Calculated properties

Crystal	Case	Method	Remark	Ω$_{rel}$ at q = 0 [Å3]	Strain derivative of the formation energy in charge state 0 under tensile biaxial strain in the (001) plane [meV/%]	dE_f/dε for uniaxial stress ∥ [100] (ε > 0 in tension, q = 0, min. over orientations) [meV/%]	Maximum ∂E$_{form}$/∂ε over orientations, uniaxial tension along [100] with lateral relaxation, charge state 0 [meV/%]
wurtzite gallium nitride	Cd–As complex (Cd$_\text{Ga}$–As$_\text{N}$), charge-state-specific ground-state geometry	HSE	not checked against measurements	23.7	-400	-195	-106